DFT results

formula; case; method; remark; Fermi level above the monoclinic HfO2 VBM at which charge states +3 and +2 have equal formation energy [eV]; Fermi level above the monoclinic HfO2 VBM at which charge states +2 and +1 have equal formation energy [eV]
O vacancy with 2 N in place of 2 O beside it near the interface of monoclinic HfO2(001) on amorphous SiO2; within monoclinic HfO2, 0.7 Å away from interface no. 1; TASK; "one site in one model; a metastable level in HSE06; a nearby site is lower; a lower state of another sort isn't counted; the same calculation in HSE06 missed its lab check"; 0.59; 1.16